## cubic diindium trioxide, N–vacancy complex (N(O)–V(O)), net spin 1 μB at charge +2 and 0 μB at charge +1, in a metastable form at charge +2
DD-r2SCAN results
remark: one charge is never the lowest (negative U)
mass-weighted displacement ΔQ between the charge states (+2/+1): 3.54 amu^½ Å
largest displacement of an atom between the charge states (+2/+1): 0.32 Å

## copper (Fm-3m, No. 225), ordered alloy with Hf substituting for 1 of 16 Cu atoms, neutral Cu15Hf cell of symmetry Im-3m, in tension along [110], other stresses relaxed
DFT-r2SCAN results
transverse strain (along [001], at 1% tensile strain): -0.9 %
transverse strain (along [001], at 2.5% tensile strain): -2.4 %
transverse strain (along [001], at 3.8% tensile strain): -3.6 %
transverse strain (along [001], at 4.4% tensile strain): -4.3 %
transverse strain (along [001], at 5% tensile strain): -4.9 %
transverse strain (along [001], at 5.5% tensile strain): -5.6 %

## H interstitial defect in a-In-Ga-Sn-Zn-O (In:Ga:Sn:Zn = 2:1:1:2 at.), charge -1, as a hydroxyl whose O is bonded to Sn at 2.06 Å, In at 2.40 Å, with the next O 1.85 Å from H
DFT-r2SCAN results
remark: a learned potential made the glass; this method's wavenumbers just missed their lab check
harmonic O-H stretch wavenumber: 3449 cm-1
O-H bond length: 0.978 Å
Bader charge of H: 0.60 e

## one-layer AgGaP2S6 sheet adopting the CuInP2S6 structure, in a form with no polar shift, on its own relaxed lattice
DFT-PBEsol results
remark: not checked against measurements; it has no polar well
energy relative to the polar form: 0.0 meV per 10-atom cell